DFT results

Q: What does DFT (PBEsol) give for FePtNi6 (P4/mmm, tetragonal) (under +1.2% shear between [110] and [001])?
A: The density of states within about 0.2 eV of the Fermi level is 1.250 states/eV per atom, the spin polarisation near the Fermi level is -61.51 %, the largest spin moment on one atom is 2.808 μB, the energy relative to the unstrained cell is 0.681 meV/atom and the shear stress is 1.645 GPa.